TaI₅(ad) + Al(N(CH₃)₂)3(ad) → TaI₄(ad) + Al(N(CH₃)₂)3I(ad) on Al₃Ta(110) (Al-terminated) by RPBE//rev-vdW-DF2 -> ΔE‡ from the separately adsorbed reactants 1.26 eV